Calculated properties

compound; case; functional; remark; result
Si-OH/Ge-H-terminated Si0.5Ge0.5(100), every dimer having OH on its Si and H on its Ge, on alternate sides of the row; "reaction O-[C3H9Si]* + Hf(NMe2)4 → O-Hf(NMe2)3* + [C3H9Si]NMe2 (Hf(NMe2)4 = tetrakis(dimethylamido)hafnium) at a full inhibitor layer of (dimethylamino)trimethylsilane (bound by SiMe3(NMe2) + H* → SiC3H9* + C2H7N; 3.3 per nm²), 1.22 nm² cell"; rev-vdW-DF2//r²SCAN+rVV10; "not checked against measurements; from a constrained structure, not a true saddle; one random arrangement of the alloy"; "E_TS − E(separated reactants) 2.81 eV; activation energy E_a referenced to the adsorbed state 3.32 eV"
bare W(110); "reaction Ru(EtCp)2 → Ru(EtCp)* + EtCp* (Ru(EtCp)2 = bis(ethylcyclopentadienyl)ruthenium) at a full inhibitor layer of butanethiol (bound by BuSH → C4H9S* + ½ H2; 6.1 per nm²), less one molecule per cell,, 1.48 nm² cell"; rev-vdW-DF2//r²SCAN+rVV10; "not checked against measurements; a structure isn't fully relaxed; from a constrained structure, not a true saddle; the reference layer relaxed to a lower form"; "E_TS − E(separated reactants) 4.62 eV; activation energy E_a referenced to the adsorbed state 5.16 eV; transition-state energy difference between the inhibited and uninhibited surfaces (inhibited − uninhibited, each at its best site) 7.51 eV"
clean TiN(100) surface; "reaction Ru(cymene)(chd) → Ru(cymene)* + chd* (Ru(cymene)(chd) = (1,3-cyclohexadiene)(p-cymene)ruthenium) at a full inhibitor layer of butanethiol (bound by BuSH → C4H9S* + ½ H2; 5.6 per nm²), less one molecule per cell,, 1.78 nm² cell"; r²SCAN+rVV10; "not checked against measurements; from a constrained structure, not a true saddle; the reference layer relaxed to a lower form"; "E_TS − E(separated reactants) 8.00 eV; activation energy E_a referenced to the adsorbed state 8.68 eV"
bare Ru(0001); "reaction [C8H17S]* + Ru(EtCp)2 → EtCp* + [C8H17S]Ru(EtCp) (Ru(EtCp)2 = bis(ethylcyclopentadienyl)ruthenium) at a full inhibitor layer of 1-octanethiol (bound by OctSH → C8H17S* + ½ H2; 5.7 per nm²), 1.57 nm² cell"; optB88-vdW//r²SCAN+rVV10; "not checked against measurements; an inhibitor lifts off the surface, over an unknown barrier; from a constrained structure, not a true saddle"; "E_TS − E(separated reactants) 7.59 eV; activation energy E_a referenced to the adsorbed state 8.20 eV"
amorphous HfO2 film surface with an areal OH density of 6.7/nm²; "reaction O-[C5H10F3Si]* + Hf(NMe2)4 → O-Hf(NMe2)3* + [C5H10F3Si]NMe2 (Hf(NMe2)4 = tetrakis(dimethylamido)hafnium) at a full inhibitor layer of (dimethylamino)dimethyl(3,3,3-trifluoropropyl)silane (bound by SiMe2(C2H4CF3)(NMe2) + H* → SiC5H10F3* + C2H7N; 1.7 per nm²), 1.19 nm² cell"; ωB97M-V//r²SCAN+rVV10; "not checked against measurements; an unconfirmed saddle; one patch of a glass that a learned potential made; other bonds change too"; "E_TS − E(separated reactants) 0.38 eV; activation energy E_a referenced to the adsorbed state 1.28 eV"
Co(0001) (clean surface); "reaction C2H3O2* + H2 → AcOH + H* at a full inhibitor layer of acetic acid (bound by AcOH → C2H3O2* + ½ H2; 6.8 per nm²), 1.47 nm² cell"; rev-vdW-DF2//r²SCAN+rVV10; r2SCAN+rVV10 missed its lab check on layers' densities and losses; "E_TS − E(separated reactants) 0.30 eV; largest step barrier relative to a minimum on the path 0.33 eV; final-state energy with products adsorbed, relative to reactants at infinite separation -0.17 eV"
a-MoO3 with 4.1 OH/nm² (Mo native oxide model); "reaction [C4H9O3P]H* + MoCl5 → [C4H9O3P]MoCl4* + HCl at a full inhibitor layer of butylphosphonic acid (bound by BuPO3H2 + OH* → PC4H10O3* + H2O; 3.4 per nm²), 1.46 nm² cell"; HSE06-D3(BJ)//r²SCAN+rVV10; "not checked against measurements; from a constrained structure, not a true saddle; one patch of a glass that a learned potential made; the products lie above the transition state"; E_TS − E(separated reactants) -0.61 eV
Ru(0001) surface covered by disordered RuO2 with 3.8 OH/nm² (Ru native-oxide model); "reaction [C5H5N]* + Ru(tmm)(CO)3 → [C5H5N]Ru(tmm)(CO)2* + CO (Ru(tmm)(CO)3 = tricarbonyl(trimethylenemethane)ruthenium) at a full inhibitor layer of pyridine (bound by pyridine → pyridine*; 1.9 per nm²), less one molecule per cell,, 1.57 nm² cell"; optB88-vdW//r²SCAN+rVV10; "not checked against measurements; from a constrained structure, not a true saddle; its electronic state is in doubt; one patch of a glass that a learned potential made; other bonds change too"; E_TS − E(separated reactants) 1.50 eV